cubic aluminum (Fm-3m), vacancy-assisted molybdenum migration, substitutional on the Al site, paired with V_Al / RPBE on r²SCAN geometries (remark: not checked against measurements) / barrier to long-range 3D migration 2.10 eV / maximum saddle-point energy of the dopant-moving jumps, with the lowest dopant–vacancy pair as zero 2.10 eV / solute–vacancy binding energy (positive = attractive) -0.05 eV
amorphous oxide with a metal composition of In:Ga:Zn = 5:1:6, O atom (bonded to 1 In, 1 Ga and 1 Zn at 1.80 to 2.08 Å), defect-free quenched configuration #5 / r²SCAN with semicore states (remark: such values missed their lab check; a learned potential made the glass) / ¹⁷O C_Q 4.61 MHz